Formula & Symmetry & Theory & Compression modulus [GPa] \\
\hline
Hf$_{2}$CN & R$\bar{3}$m, No. 166 & r²SCAN & 264 \\
vanadium gallium carbide V$_{3}$GaC & Cmcm, No. 63 & r²SCAN & 195 \\